Fe3Co2Pt3Ni4 (Pm), neutral Ni vacancy (next to 2 Co, 4 Fe and 6 Ni), 24-atom cell, from the pure elements / r²SCAN (remark: doubtful: it includes the strain energy of another functional's geometry) / defect formation enthalpy ΔHf 2.02 eV
LuSi2NbO8 (I-4, tetragonal), neutral V_Nb, 48-atom supercell, referenced to the pure elements / r²SCAN / defect formation enthalpy ΔHf 17.72 eV
(1 0 0) PbSn4S5 surface (I4, tetragonal), 4.6 Å slab / LDA (remark: doubtful: it includes the strain energy of another functional's geometry) / surface energy σ 0.41 J/m2
CuP2 (P2_1/c, monoclinic) / HSE06+D3(BJ) / calculated Eg (direct) 1.592 eV